DFT results

Within DFT-r2SCAN, BiWSbO6 (C2, monoclinic) (spin polarisation off) is found to have a calculated density of 7.99 g/cc and an E_coh of 5.12 eV atom⁻¹. Within DFT-r2SCAN, K5Au4Cd4 (I4/m, tetragonal) is found to have a G of 8 GPa and a Young modulus of 23 GPa. Within r2SCAN+rVV10, ordered Mg0.5Hg0.5Te (I-42d, tetragonal) is found to have a calculated Kane energy at the minimum direct band gap of 9.94 eV. Bi3In5Se12 (Ia-3d, cubic) was studied in HSE06+D3, where its electronic part of the relative permittivity (ε_el) equals 10.61, its lowest zone-center optical phonon frequency equals -22 cm⁻¹ and its maximum zone-center phonon frequency with LO-TO splitting equals 268 cm⁻¹. Within DD-RSH-CAM with spin-orbit coupling, CaGa2Te4 (I422, tetragonal) is found to have a calculated VBM–CBM gap of 0.78 eV. Within DFT-r2SCAN, Rb2Au4Cd5 (Fmmm, orthorhombic) is found to have a V/N of 27.6 Å³ per atom. Within r2SCAN+rVV10, the (11-22) facet of Cs6HgO2 (P-31m, trigonal) is found to have a work function φ of 1.83 eV. LaMnFeSi2 (I-4m2) was studied in DFT-r2SCAN, where its magnetic moment equals 0.00 μB per atom. BaSrCu4V4O16 (I-42d) was studied in r2SCAN+U, where its magnetic moment equals 0.00 μB per atom. Within r2SCAN+rVV10, ilmenite TiSnO3 is found to have a G of 30 GPa and a Young modulus of 73 GPa. PrSbTe (P4/nmm) was studied in r2SCAN+rVV10, where its V/N equals 30.2 Å³ per atom. Within DFT-HSE06, Sc6ReO12 (R-3, rhombohedral) is found to have a calculated VBM–CBM gap of 1.75 eV.